wurtzite AlN, Ca_Al–Zr_Al center, charge +1, spin 1/2, about C1 symmetry, nucleus: Ca with 5 N at 2.16 to 2.76 Å, part of the defect, 2.19 Å from the atom with the most spin by PBEsol on HSE06 geometries (remark: the sign means little, as η is near 1) => ⁴³Ca quadrupolar coupling constant CQ 2.74 MHz
alpha-GaN, Ca_Ga–Sc_Ga center, charge +1, spin 1, about Cs symmetry, nucleus: Ca with 5 N at 2.20 to 2.92 Å, part of the defect, 2.25 Å from the atom with the most spin by DD-PBE0 on HSE06 geometries => ⁴³Ca quadrupolar coupling constant CQ -3.02 MHz, ∫(ρ↑ − ρ↓) dV over the atom's Voronoi cell 0.083 electrons
sapphire (Al2O3), Ca_Al–Ge_Al center, charge +1, spin 1/2, about C1 symmetry, nucleus: Ca with 6 O at 2.06 to 2.37 Å, part of the defect, 4.08 Å from the atom with the most spin by DFT-HSE06 => ⁴³Ca quadrupolar coupling constant CQ -5.39 MHz, quadrupolar asymmetry parameter ηQ 0.57, ∫(ρ↑ − ρ↓) dV over the atom's Voronoi cell 0.015 electrons, s-projected spin magnetization within the atom's PAW sphere 0.003 electrons, spin-up minus spin-down p occupation in the atom's PAW sphere 0.006 electrons, d-projected spin magnetization within the atom's PAW sphere 0.009 electrons